Simulation summary

Crystal	Case	Method	Calculated widest gap in the density of states around E$_F$ [eV]	Calculated E$_{gap}$ (HOMO-LUMO) [eV]	expt.
willemite-II silicon nitride	substitutional Al on the Si site, 16.7% Al	DFT (PBEsol)	3.913	0.000	undoped Si3N4 (amorphous): band gap = 5.0 eV (stoichiometric)